| compound | symmetry | case | functional | result |
|---|---|---|---|---|
| BaNiCu₂ | R3m, no. 160 | neutral Cu on the Ni site, periodic cell with 32 atoms | SOGGA | N(E) within ~0.4 eV of EF 0.590 states/eV per atom |
| NbPt₂ | Immm, no. 71 | Ni-for-Pt substitution, 1 of 18 replaced | PBEsol | N(E) within ~0.4 eV of EF 0.565 states/eV per atom |
| Zr2Fe2In | P4/mbm | Mo substituting for Zr, 1 in 12 | PBEsol | N(E) within ~0.4 eV of EF 0.959 states/eV per atom; spin polarization P close to the Fermi level -20.45 %; total magnetization of the cell 15.19 μB; maximum local spin moment 1.589 μB |
| Nb₆SnS₈ | P3̄, no. 147 | - | N12 | N(E) within ~0.4 eV of EF 0.334 states/eV per atom |
| Ba₄Cu₃O₆Se | Im3̄m, no. 229 | neutral O self-interstitial, periodic cell with 28 atoms | vdW-DF3-opt2 | N(E) within ~0.4 eV of EF 0.159 states/eV per atom |
| ordered TaW₀.₅Mo₀.₅ | F4̄3m, no. 216 | neutral W vacancy, periodic cell with 32 atoms | PBEsol | N(E) within ~0.4 eV of EF 0.798 states/eV per atom |
| Ag₅Al | Cm, no. 8 | - | HSE06 | N(E) within ~0.4 eV of EF 0.220 states/eV per atom |
| MoAl₅ | P6₃22, no. 182 | Mn-for-Mo substitution, 1 of 6 replaced | HSE06 | N(E) within ~0.4 eV of EF 0.171 states/eV per atom |